DFT results

formula, symmetry, theory, result
tetragonal Al₁₉AuLa₅, "I4mm, no. 107", r2SCAN meta-GGA, Im ε_inter at ħω = 3 eV 19; Im ε_inter at ħω = 5 eV 7.1
rhombohedral Pd₆Mg₈Sc, "R3̄, no. 148", r2SCAN meta-GGA, Im ε_inter at ħω = 0.5 eV 101; Im ε_inter at ħω = 0.75 eV 52; Im ε_inter at ħω = 1 eV 33; Im ε_inter at ħω = 1.25 eV 23; Im ε_inter at ħω = 1.5 eV 15; Im ε_inter at ħω = 2 eV 10
monoclinic ZnMg₃Sr, "P2₁/m, no. 11", r2SCAN meta-GGA, Im ε_inter at ħω = 3 eV 5.9; Im ε_inter at ħω = 5 eV 1.5
hexagonal MoScC₂, "P6₃/mmc, no. 194", r2SCAN meta-GGA, Im ε_inter at ħω = 0.5 eV 15; Im ε_inter at ħω = 0.75 eV 13; Im ε_inter at ħω = 1 eV 13; Im ε_inter at ħω = 1.25 eV 15; Im ε_inter at ħω = 1.5 eV 17; Im ε_inter at ħω = 2 eV 17
tetragonal IrLaSb, "I4₁md, no. 109", r2SCAN+rVV10, Im ε_inter at ħω = 0.5 eV 30; Im ε_inter at ħω = 0.75 eV 24; Im ε_inter at ħω = 1 eV 21; Im ε_inter at ħω = 1.25 eV 27; Im ε_inter at ħω = 1.5 eV 21; Im ε_inter at ħω = 2 eV 18
hexagonal Bi₃Rh₂, "P6₃/mmc, no. 194", r2SCAN meta-GGA, Im ε_inter at ħω = 0.5 eV 93; Im ε_inter at ħω = 0.75 eV 54; Im ε_inter at ħω = 1 eV 35; Im ε_inter at ħω = 1.25 eV 43; Im ε_inter at ħω = 1.5 eV 35; Im ε_inter at ħω = 2 eV 17
monoclinic AuAg₃Sc, "Cm, no. 8", r2SCAN meta-GGA, Im ε_inter at ħω = 0.5 eV 16; Im ε_inter at ħω = 0.75 eV 11; Im ε_inter at ħω = 1 eV 16; Im ε_inter at ħω = 1.25 eV 35; Im ε_inter at ħω = 1.5 eV 42; Im ε_inter at ħω = 2 eV 19
BaIrSb2, Cmcm, r2SCAN+rVV10, Im ε_inter at ħω = 3 eV 8.9; Im ε_inter at ħω = 5 eV 8.0
orthorhombic La₂Si₂I, "Imma, no. 74", r2SCAN+rVV10, Im ε_inter at ħω = 3 eV 6.3; Im ε_inter at ħω = 5 eV 7.7
cubic PdRhMgY, "F4̄3m, no. 216", r2SCAN meta-GGA, Im ε_inter at ħω = 3 eV 7.1; Im ε_inter at ħω = 5 eV 7.1
orthorhombic MoNbZr, "Imma, no. 74", r2SCAN meta-GGA, Im ε_inter at ħω = 3 eV 20; Im ε_inter at ħω = 5 eV 13
orthorhombic dicobalt nitride, "Cmmm, no. 65", r2SCAN meta-GGA, Im ε_inter at ħω = 0.5 eV 59; Im ε_inter at ħω = 0.75 eV 50; Im ε_inter at ħω = 1 eV 41; Im ε_inter at ħω = 1.25 eV 41; Im ε_inter at ħω = 1.5 eV 38; Im ε_inter at ħω = 2 eV 29